DFT results

Calculations on N2O adsorbed on aminated monoclinic HfO2(001), with 3.8 bridging NH2 and 3.8 bridging OH per nm² (coverage 0.95 per nm², intact) with r²SCAN+rVV10 (remark: the surface is metastable, as it has a lower form) yield a shortest O_ads–Hf_surf bond distance of 2.78 angstrom, a shortest N-H···N hydrogen bond length, from surface H to acceptor N of 2.40 angstrom, a largest change in N–O bond distance upon adsorption of 0.005 angstrom and a largest change in d(N–N) from the free to the adsorbed molecule of -0.004 angstrom. Calculations on an O atom (bonded to 3 In; to 4 In without the defect; 3.32 Å from the defect) at interstitial H (charge -1; as a hydroxyl; nearest metals In at 2.6 Å, In at 3.0 Å, In at 3.0 Å, In at 3.3 Å and In at 3.3 Å) in amorphous In-Zn oxide (In:Zn = 5:1) with HSE06 on r²SCAN geometries (remark: such values missed their lab check; a learned potential made the glass; the structure isn't a minimum in HSE06; it may ionize in a larger cell; metals trap two of the electrons, and in HSE06 such forms are almost never as stable as charge +1; includes a lasting rearrangement of the glass) yield a ¹⁷O quadrupole coupling C_Q (eQV_zz/h) of -2.39 MHz. With HISS, we obtain for Mo_Al in alpha-Al2O3 [No. 167] (net spin 2 μB at charge -1 and 1 μB at charge -2) (remark: such barriers missed their lab check, and real ones can be far lower) a ΔEb for electron capture, q = -1 (classical, from potential energy curves along the configuration coordinate) of 0.03 eV and an electron capture barrier from Marcus theory (initial charge state -1) of 0.03 eV. With r²SCAN with a full core hole, we obtain for an O atom (neighbours Ga at 1.83 Å (which has 4 O), Ga at 1.93 Å (5 O), In at 2.11 Å (5 O)) in amorphous InGaO_x (In/Ga = 1/2) (defect-free, quenched sample 7, 1 eV broadening, energy scale calibrated to ZnO's measured peak) (remark: not checked against measurements; a learned potential made the glass) an oxygen K-edge photoabsorption cross section at peak 1 of 4 of 1.18 Mb, an O K-edge absorption cross section at the 2nd of 4 peaks of 0.77 Mb, an O K-edge XAS peak height (absolute cross section, 3rd of 4 peaks) of 0.82 Mb and a σ_peak (O K-edge, peak 4 of 4) of 0.46 Mb.